MgScZrIr (F-43m), (110) surface, 14.1 Å film by vdW-DF2 (remark: doubtful: the cells may differ in a second way, such as a distortion that only some of them made, so their differences needn't come from the stated change) → work function φ 2.53 eV